threefold-coordinated N with a dangling bond (bonded to three Ga) near the HfO₂/GaN(0001) interface, 1.2 Å into the GaN from interface 2, the N face, (000-1), of GaN against HfO2, total charge +1, reaction: among the atoms of N-H + H on an anion, a step that breaks N-H and O-H and forms N-H and O-H; HISS (remark: one path at one site in one model; not checked against measurements); energy of the initial state relative to the neutral dangling bond alone, H2 in the gas and a hole at the valence edge of GaN: -4.51 eV; energy of the final state relative to the neutral dangling bond alone, H2 in the gas and a hole at the valence edge of GaN: -4.51 eV